DFT results

compound, method, remark, ΔE_sub of C relative to the most stable C state there [eV], energy of interstitial C above the most favourable C configuration there [eV]
GB diffusion of C in bcc Nb (along the Σ5(310)[001] STGB), DFT-r2SCAN, this method missed its lab check, 1.90, 0.00